DFT results

At the ωB97M-V//ωB97X-D3(BJ) level, gas-phase elimination of atomic fluorine from SiF3Cl⁺ yielding SiF2Cl⁺ (remark: not checked against measurements) shows an E_diss at 0 K of 2.78 eV.

At the ωB97M-V//ωB97X-D3(BJ) level, the gas-phase dissociation WO2I2⁻ → WO2I + I⁻ (remark: not checked against measurements) shows an E_diss at 0 K of 2.78 eV.

At the ωB97M-V//ωB97X-D3(BJ) level, Ru(O)H⁻(g) → RuH(g) + O⁻(g) (remark: not checked against measurements; unsure, as CCSD(T) disagrees; a ground state's spin is unsure) shows an E_diss at 0 K of 4.61 eV.

At the ωB97M-V//ωB97X-D3(BJ) level, the gas-phase dissociation TiCl3(OiPr)⁺ → TiCl3 + OiPr⁺ (rearranged) (remark: not checked against measurements; the ion is at best metastable) shows an E_diss at 0 K of -0.67 eV.

According to ωB97M-V//ωB97X-D3(BJ), the gas-phase dissociation InH(NMe3)⁻ (in loosely held pieces) → In(NMe3)⁻ + H (remark: not checked against measurements; the ion is at best metastable; a dipole-bound anion wouldn't show in this basis) has an E_diss at 0 K of 2.56 eV.

At the ωB97M-V//ωB97X-D3(BJ) level, the gas-phase dissociation TaCl5(OH2)⁺ → TaCl5⁺ + H2O (remark: not checked against measurements) shows an E_diss at 0 K of 1.22 eV.

According to ωB97M-V//ωB97X-D3(BJ), the gas-phase dissociation Si(SiH3)Cl2⁺ → Si(SiH3)Cl⁺ + Cl (remark: not checked against measurements) has an E_diss at 0 K of 4.46 eV.

According to ωB97M-V//ωB97X-D3(BJ), ZrCl2(NH2)2⁻(g) → ZrCl(NH2)2(g) + Cl⁻(g) (remark: not checked against measurements) has an E_diss at 0 K of 2.03 eV.